First-principles data

With BEEF-vdW, we obtain for hexagonal K$_{4}$Na$_{2}$AsP [P$\bar{6}$m2, no. 187] a V/N of 33.2 Å3/atom.

Calculations on tetragonal TiCo$_{2}$Al$_{2}$ [I4/mmm, no. 139] with optB86b-vdW yield a V/N of 13.2 Å3/atom.

Calculations on cubic W$_{6}$SiAs [Pm$\bar{3}$, no. 200] with PBEsol yield a V/N of 15.0 Å3/atom.

With r2SCAN, we obtain for tetragonal Sc$_{2}$ZrIn [P4/mmm, no. 123] (-1% (001) biaxial strain) a V/N of 23.0 Å3/atom.

Calculations on orthorhombic MoWFe$_{8}$ [Cmmm, no. 65] with PBEsol (remark: doubtful: it relaxed to a cell whose proportions differ from the given one's by over 8%) yield a V/N of 11.9 Å3/atom.

With r2SCAN, we obtain for rhombohedral InAlPSb [R3m, no. 160] (-1.2% (0001) biaxial strain) a V/N of 26.8 Å3/atom.

With MACE-MPA-0 (machine-learned potential), we obtain for Cd2SnSiSb4 [I-42m] a V/N of 33.9 Å3/atom.

Calculations on CaO2 [Immm] (at 5 GPa) with r2SCAN yield a V/N of 12.3 Å3/atom.

With vdW-DF-cx, we obtain for orthorhombic Ca$_{2}$ZnNi$_{2}$ [Immm, no. 71] a V/N of 18.6 Å3/atom.

Calculations on Cs2Sn2Cl5I [Amm2] (-1% biaxial strain in the (001) plane) with MACE-MPA-0 (machine-learned potential) yield a V/N of 38.2 Å3/atom.

With r2SCAN+SOC, we obtain for SnGeSi [Imm2] a V/N of 25.5 Å3/atom.

With MS1, we obtain for tetragonal LaCoSi [I4$_{1}$md, no. 109] a V/N of 19.9 Å3/atom.